| Formula | Space group | Case | Functional | Result | experimental value |
|---|---|---|---|---|---|
| AlBiTe | Cmc21, orthorhombic | lattice parameters set to AlBiSe values | DFT-r2SCAN | calculated band gap 0.00 eV | - |
| In3Ga2As2Sb3 | C2, monoclinic | - | PET-MAD-S 1.6 (machine-learned potential) | lowest optical phonon at the zone centre (negative if imaginary) 59.01 cm⁻¹ | - |
| ordered Cs1.5Na1.5As | P3m1, trigonal | - | PBEsol+D3(BJ) | calculated band gap 0.00 eV | - |
| TaRu2In | Fm-3m, cubic | [110], [001] shear strain component = +2.25% | DFT-r2SCAN | energy relative to the unstrained cell 3.279 meV/atom; shear stress 2.923 GPa | - |
| ScGaAl2N4 | C2/m, monoclinic | - | SevenNet-0 (machine-learned potential) | bulk modulus 225 GPa | - |
| B-Ta2O5 | - | - | DFT-PBEsol | mean electron effective mass 1.80 m_e | - |
| Ba2CoKN | P4/mmm, tetragonal | - | DFT (LDA) | density of states within about 0.2 eV of the Fermi level 0.692 states/eV per atom | - |
| InGaPSb | R3m, rhombohedral | -3% uniaxial deformation along [11-20] | DFT-PBEsol | energy relative to the unstrained cell 4.883 meV/atom; uniaxial stress, positive in tension -1.573 GPa | - |
| Zr2NbMn2 | Immm, orthorhombic | - | BEEF-vdW | density of states within about 0.2 eV of the Fermi level 0.921 states/eV per atom | - |
| L12 Fe3Ga | - | uniaxial ε_[110] = +2%, ε⊥ = 0 | OFR2 | density of states within about 0.2 eV of the Fermi level 0.433 states/eV per atom; mean Fermi velocity 3.009 10⁵ m/s; spin polarisation near the Fermi level -44.47 %; largest spin moment on one atom 2.419 μB; energy relative to the unstrained cell 3.782 meV/atom; uniaxial stress, positive in tension 6.205 GPa | unstrained Fe3Ga (Fm-3m): ordered moment 2.18 μB (for Fe, 298 K, site D) |
| SrCaPtCuAl4 | P1, triclinic | - | DFT-r2SCAN | density 4.918 g/cm³; mean distance to the nearest neighbour 2.637 Å; lattice constant a 8.342 Å; lattice constant b 8.350 Å; lattice constant c 8.351 Å | - |
| Mg4Ir8Al3Si | Pm-3m, cubic | - | r2SCAN+rVV10 | volume 13.6 Å³/atom | - |